NbBS (R-3m) by r2SCAN+rVV10 → reflectivity at 450 nm 41 %, reflectivity at 550 nm 42 %, reflectivity at 633 nm 40 %, reflectivity at 650 nm 38 %
tetragonal Pd2HfSb (P4/mmm) by DFT (r2SCAN) → reflectivity at 450 nm 48 %, reflectivity at 550 nm 56 %, reflectivity at 633 nm 57 %, reflectivity at 650 nm 56 %